First-principles data

F_O in amorphous In-Ga-Zn-O (In:Ga:Zn = 4:1:1) (O site with d(O–Zn) = 1.96 Å and d(O–In) = 2.09, 2.14, 2.20 Å in the defect-free cell, εF at CBM, μ = ½E(F2) and ½E(O2)) was studied in HISS (remark: a learned potential made the glass; not checked against measurements; one site in one model; in a larger cell the conduction band may take its electrons), where its charged-state formation energy (q = -1) equals 1.66 eV.

Within HSE06//r²SCAN+rVV10, the reaction HCl(g) → Cl(surface) + 1/2 H2(g) on Si(111) with a full top-site Cl termination (one Cl per top Si atom) after adsorbing 10.4 Cl per nm² (periodic surface cell, 1.15 nm² in area) (remark: r2SCAN+rVV10 missed its lab check on metals; a rebuilt layer, which a real surface needn't reach) is found to have an integral reaction energy at this coverage, averaged from zero coverage of -0.37 eV.

Within r²SCAN+rVV10 on rescaled rev-vdW-DF2 geometries, O-substituted IrAl(110) (one Al replaced in the terminating Al/Ir plane) (relaxed O position: off-site) (remark: the same calculation in rev-vdW-DF2 missed its lab check on pure metals) is found to have a formation energy of substitutional O on the Al site relative to H2O(g) − H2(g) and Al(s) of 3.51 eV.

the dissociative attachment process e + TaOF2 → F⁻ + TaOF in the gas phase was studied in r²SCAN-D4//ωB97X-D3(BJ) (remark: not checked against measurements), where its minimum energy thermochemically required for the reaction at 0 K equals 3.52 eV.

Within PBE0-D3(BJ), the gas-phase reaction Ba(dmap)2 → Ba(dmap) + dmap (dmap: 1-dimethylamino-2-propoxo) is found to have a Ba-O internuclear distance to the outgoing ligand in the undissociated reactant of 2.340 Å, a Ba-N internuclear distance to the outgoing ligand in the undissociated reactant of 2.874 Å, a total Wiberg-Mayer bond index to the leaving ligand of 0.37, a QTAIM charge of the leaving ligand in the reactant of -0.78 e and a bond snapping energy (electronic, unrelaxed fragments) of 452 kJ/mol.

Within r²SCAN+rVV10, a free-standing (110) film of 4 cation layers cut from rutile (P42/mnm) GeO2 (bare) (remark: not checked against measurements; the k-mesh can miss a band edge) is found to have an ionization energy averaged over both surfaces of 8.28 eV, an electron affinity averaged over both surfaces of 6.08 eV and a calculated VBM–CBM gap (counting any surface states) of 2.20 eV.

the electron-impact fragmentation of RuOI2 gas into the cation RuI2⁺ and the atomic anion O⁻ was studied in PBE0-D3(BJ)//ωB97X-D3(BJ) (remark: not checked against measurements; a ground state's spin is unsure), where its minimum energy thermochemically required for the reaction at 0 K equals 11.59 eV.

gaseous GeCl3(acac) (acac: acetylacetonato) was studied in PBE0-D3(BJ), where its dipole moment equals 7.26 D, its HOMO level equals -7.91 eV, its calculated E_LUMO − E_HOMO equals 5.46 eV, its zero-point energy (ZPE) equals 309.0 kJ/mol, its standard molar entropy at 298 K equals 500 J/(mol K) and its harmonic wavenumber of the most intense infrared absorption equals 1587 cm^-1.

Within rev-vdW-DF2, C in place of one Si atom 4.2 Å below the Si-terminated MnP-type RhSi(011) surface (axes b < a < c) is found to have a C height above the topmost atoms of the clean surface of -4.40 Å, a C offset from the lattice site of 0.39 Å, a closest carbon–rhodium contact distance of 2.09 Å, a Bader charge on C of -0.52 e and a maximum host-atom displacement of 0.20 Å.

The C vacancy at the Si core of the basal 30° Shockley partial in SiC (P63mc) (4H polytype, Burgers vector 1/3⟨1-100⟩, line along ⟨11-20⟩, glide plane (0001), core structure: glide set, with its core atoms paired along the line, one defect per 12.3 Å of line) was studied in DFT (r2SCAN) (remark: this method missed its lab check in Si), where its binding energy to the dislocation (positive = attractive) at a Fermi level 0.44 eV above the VBM equals 1.11 eV and its binding energy to the dislocation (positive = attractive) at a Fermi level 2.44 eV above the VBM equals 2.23 eV.

a Ge dangling bond with mixed back-bonding (two Si, one Ge) near SiO2-covered relaxed Si0.25Ge0.75(001) (1.4 Å into the Si0.25Ge0.75 from interface 1, total charge +1, reaction: Ge-H + H on an anion → bare Ge + H2) was studied in HISS (remark: one path at one site in one model; the same calculation in HSE06 missed its lab check), where its ETS − EFS equals 0.45 eV.

Within transition-state theory on r²SCAN+rVV10, the reaction Si-N + HCl → Si-Cl + H-N of one molecule with one Si-N bond in amorphous hydrogenated silicon carbonitride (a-SiCN:H) containing 39 at.% hydrogen (Si36N22C28H54 model) (one typical 1.77 Å Si–N bond, bonded neighbours: 1 N and 3 C for the target Si, 3 Si for the outgoing N, whose back-bonds lie at 113° and 119° to the bond) (remark: not checked against measurements; the glass is a bond-switching model; the highest of 2 saddles; rough, as the saddle's unstable mode wasn't resolved; no tunnelling or back reaction) is found to have a log10 prefactor (s⁻¹, incl. ZPE term, 25 °C) of 9.9, a log10 of the rate constant in s⁻¹ from the pre-reaction complex at 400 °C of -0.8, a log10(r/s⁻¹) for the per-bond rate r at 400 °C and an equilibrium gas pressure of 1 bar of -4.1, a log10 prefactor (s⁻¹, incl. ZPE term, 400 °C) of 10.5, a log10 of the rate constant in s⁻¹ from the pre-reaction complex at 900 °C of 4.1 and a log10(r/s⁻¹) for the per-bond rate r at 900 °C and an equilibrium gas pressure of 1 bar of -0.1.

Ni5 on θ-TaN(0001) terminated by a full NH layer in place of the next N (most stable horizontal arrangement) was studied in DFT (PBEsol) (remark: a lower flat form between the capping groups may have been missed; the program warned about an electronic state; the flat form may be barely stable, or a saddle; an idealized termination), where its d_min(Ni-Ni) in the cluster equals 2.16 Å, its min. distance to a surface hydrogen atom equals 2.10 Å, its total Bader charge of the cluster equals -0.23 e, its ms of the cluster (Hirshfeld, net) equals 5.3 μB and its adhesion energy relative to the free cluster frozen in its supported geometry (positive = bound) equals 0.99 eV.

Within DFT (PBEsol), wurtzite GaN doped with 4.17% Nd on the cation sites (zero stress, one Ga46Nd2N48 SQS supercell, coherent switching path through the planar layered-hexagonal structure) (remark: the same calculation in r2SCAN+rVV10 missed its lab check; real films switch at far lower fields) is found to have a homogeneous-switching coercive field from the path's steepest slope, forward of 37.5 MV/cm and a backward intrinsic coercive field (maximum-slope estimate from the switching path) of 37.5 MV/cm.

Within RPBE//rev-vdW-DF2, the Langmuir–Hinshelwood step AlH3F* + RuF4* → RuHF4* + AlH2F* on Ru(0001) (remark: only an estimate, as no saddle converged) is found to have an Ea relative to separately adsorbed reactants of 1.74 eV.

an extra Re atom in amorphous TaN (relaxed from the largest voids, mean over sites) was studied in DFT (r2SCAN) (remark: this method missed its lab check; a learned potential made the glass; the glass settled further at some sites; single hops understate the barrier to diffusion), where its energy barrier of the most facile single hop equals 2.05 eV and its transition-state solution energy for the easiest hop, relative to bulk rhenium equals 3.42 eV.